DFT results

Crystal; Case; Functional; Remark; Result
Ga vacancy with added 2 H near the interface of Al2SiO5 on GaN(0001); 3.5 Å from the Al2SiO5/Ga-face GaN(0001) interface (interface 1), on the GaN side; TASK; "one site in one model; a metastable level in HSE06; the same calculation in HSE06 missed its lab check"; (0/-1) charge transition level above the VBM of GaN 0.78 eV
GaAs; As antisite on the Ga site paired with Mg at the Ga position, charge -1, atom: As with 3 Ga at 2.41 to 2.42 Å and 1 Mg at 2.53 Å, 2.5 Å from the defect; DFT-r2SCAN; -; "ground-state Bader charge of As -0.94 e; change in As Bader charge relative to the perfect crystal -0.27 e"